Simulation summary

lithium copper bromide (Li4CuBr5) in R3m, tellurium-for-bromine substitution (site 3 of 5), 1 in 15 by BLYP (remark: doubtful: it includes the strain energy of another functional's geometry) => substitution energy E_sub 1.37 eV